When the point defect Cl(i) in wurtzite AlN (#186) (defects of charge +1 at 1×10²⁰ cm⁻³, no scattering by free electrons or holes, mean over crystal directions) is calculated with r2SCAN + T-matrix and Boltzmann transport (remark: this method missed its lab check on dopants that give free carriers; the defect's scattering is probably a little low), the κL reduction at 300 K is 60 % and the additional thermal resistivity at 300 K is 4.4 m K/kW.
When an ordered monolayer of the silanetriol C11H26O4Si (O-H* + R-Si(OH)3 → O-Si(OH)2R* + H2O, R = 11-hydroxyundecyl) on α-quartz SiO2(0001) with 9.7 geminal silanols per nm² is calculated with r2SCAN+rVV10 on rev-vdW-DF2 geometries (remark: not checked against measurements; the silanes aren't cross-linked; a small difference, which magnifies errors; at one density or more, includes a rearrangement of the surface), the grafting energy per additional molecule between grafting densities of 3.25 and 4.87 nm⁻² (negative = favourable) is -1.7 eV.
We ran r2SCAN-D4//ωB97X-D3(BJ) on the gas-phase dissociative electron attachment e⁻ + Mo(MeCp)(NO) → Mo(MeCp) + NO⁻ (remark: not checked against measurements; a ground state's spin is unsure) and found that its thermochemical onset at 0 K is 3.54 eV.
We ran PBEsol on rocksalt-structured ZnO with 8.33% of its cation sites taken by Li and 8.33% by In (σ = 0, single SQS configuration, Zn40Li4In4O48) (remark: the same calculation in r2SCAN+rVV10 missed its lab check) and found that its energy relative to the wurtzite phase is 133.8 meV per formula unit.
When a free-standing (011) film of 12 cation layers cut from polar orthorhombic (Pca21) ZrO2 (polar axis c, with 3 H2O taken up on each face and 1 × (H⁺ taken off on the positive face and H⁺ added on the negative face) per 38 Å² cell) is calculated with r2SCAN+rVV10 (remark: not checked against measurements), the d_1,2 (cation layers numbered from the P+ surface) is 1.671 Å, the d_2,3 (cation layers numbered from the P+ surface) is 1.849 Å, the d_3,4 (cation layers numbered from the P+ surface) is 1.775 Å, the d_4,5 (cation layers numbered from the P+ surface) is 1.800 Å, the d_5,6 (cation layers numbered from the P+ surface) is 1.788 Å and the d_6,7 (cation layers numbered from the P+ surface) is 1.796 Å.
We ran r2SCAN ΔSCF on r2SCAN+rVV10 geometries on a Cl atom (bonded to Mo) of intact adsorbed MoO2Cl2 on pristine rhodium (111) substrate (adsorbed at an areal density of 1.01/nm²) (remark: not checked against measurements; at best metastable, as a reacted form is lower; a charge-transfer final state, so the main line may lie higher) and found that its ΔEB(Cl 2p3/2) relative to Mo-bonded Cl in MoO2Cl2 gas with the surface's pre-adsorption work function added is -3.80 eV and its final-state term of ΔBE(Cl 2p3/2) vs. Cl bonded to Mo in gas-phase MoO2Cl2, after adding the work function Φ of the adsorbate-free surface is -2.38 eV.
We ran transition-state theory on rev-vdW-DF2//r2SCAN+rVV10 on the reaction Mo(CO)6 → MoC6O6(NH2)* (in which the surface's Si-N bond parts, with what it took from the surface in brackets) at a full inhibitor layer of pivalic acid (bound by tBuCOOH + NH2* → C5H9O2* + NH3; 3.4 per nm²) on amorphous Si3N4 with 4.3×10¹⁴ cm⁻² NH2 and 4.3×10¹⁴ cm⁻² NH (1.16 nm² surface unit cell, gas-phase pressure of 10 Pa) (remark: not checked against measurements; from a constrained structure, not a true saddle; its edge-sharing tetrahedra may be unusually reactive; one patch of a glass that a learned potential made; the slab has a lower form; with estimated vibrations) and found that its log10 of the forward rate constant from the adsorbed state (s⁻¹) at 250 °C is -38.7.
We ran ωB97M-V//ωB97X-D3(BJ) on gaseous NiI (name: nickel monoiodide) (remark: not checked against measurements; the double hybrid and the other functionals disagree; includes a large, rough spin-orbit shift) and found that its vertical ionisation energy (VIE) is 8.59 eV.
When a Ga atom (bonded to 5 O; 2.46 Å from the defect) at interstitial H (charge -1; as a hydroxyl; nearest metals Ga at 2.3 Å, Ga at 2.4 Å, Ga at 2.5 Å, In at 2.5 Å and In at 2.8 Å) in amorphous In-Ga-Zn oxide (In:Ga:Zn = 2:3:1) is calculated with LAK on r2SCAN geometries (remark: such values missed their lab check; a learned potential made the glass; it may ionize in a larger cell; metals trap two of the electrons, and in HSE06 such forms are almost never as stable as charge +1), the ⁷¹Ga quadrupole coupling C_Q (eQV_zz/h) is 17.7 MHz.
When the cyclic adsorbate cyclo[C(CH2CH3)CH2CHCHCHCH] on a Ru(10-15) slab is calculated with rev-vdW-DF2 (remark: this method missed its lab check), the E_form using CH4 gas and H2 gas as references is 4.68 eV.
When an isolated pair of neutral Cr and Tc atoms (lowest electronic state found, spin-unrestricted) is calculated with scalar-relativistic r2SCAN, the expectation value of the S² operator with the atoms 0.6 Å apart is 3.76, the expectation value of the S² operator with the atoms 0.7 Å apart is 0.78, the expectation value of the S² operator with the atoms 0.8 Å apart is 0.78, the expectation value of the S² operator with the atoms 0.9 Å apart is 0.79, the expectation value of the S² operator with the atoms 1 Å apart is 0.81 and the expectation value of the S² operator with the atoms 1.1 Å apart is 0.85.
We ran r²SCAN on As on Zn's site in wurtzite ZnO (P63mc) (charge +3) (remark: such values missed their lab check, which had only other elements) and found that its initial-state Zn 2p core-level binding-energy shift relative to the perfect crystal, averaged over 3 atoms 3.3 Å from the defect center is 1.57 eV and its initial-state Zn 2p core-level binding-energy shift relative to the perfect crystal, averaged over 9 atoms 3.4 Å from the defect center is 1.56 eV.
We ran r2SCAN-D4/SMD//B3LYP-D4 with no outer waters on the aqueous conversion of [In(C4H5O4)(OH)(H2O)4]⁺ (octahedral, singlet, ligand bound by 1 carboxyl O, protonated at carboxyl O) to [In(C4H5O4)(OH)(H2O)3]⁺ (octahedral, singlet, ligand bound by 2 carboxyl O, protonated at carboxyl O) (balanced by liquid water; ligand, in any protonation state: succinate) (remark: not checked against measurements) and found that its standard Gibbs free energy change at 25 °C is 1.4 kJ mol⁻¹.
We ran r²SCAN on a Zn atom (bonded to 3 O; to 4 O without the defect; 3.97 Å from the defect) at an O vacancy holding one H (charge +1; as H on metal; the missing O was bonded to 3 Ga; nearest metals Ga at 1.7 Å, Ga at 1.8 Å, Ga at 2.2 Å, Ga at 3.5 Å and Ga at 3.5 Å) in amorphous Ga-Zn-O with Ga:Zn = 5:1 (remark: such values missed their lab check; a learned potential made the glass) and found that its ⁶⁷Zn quadrupole coupling constant (C_Q) is 45.3 MHz and its EFG asymmetry parameter η is 0.70.
We ran HSE06 on hexagonal LaZnGa (#194) (DFT-r2SCAN optimised crystal structure) and found that its areal ballistic conductance for transport normal to the (0001) plane is 0.166 ×10¹⁵ S/m², its areal ballistic conductance for transport normal to the (10-10) plane is 0.243 ×10¹⁵ S/m², its areal ballistic conductance for transport normal to the (11-20) plane is 0.253 ×10¹⁵ S/m² and its areal ballistic conductance for transport normal to the (10-11) plane is 0.241 ×10¹⁵ S/m².
When the gas-phase protolysis MoF6 + H2O2 → Mo(OOH)F5 + HF is calculated with PBE0-D3(BJ)//ωB97X-D3(BJ) (remark: the same calculation in ωB97M-V missed its lab check on activation energies), the enthalpy of activation at 298 K (singlet pathway, from separated reactants) is 48.6 kJ mol⁻¹.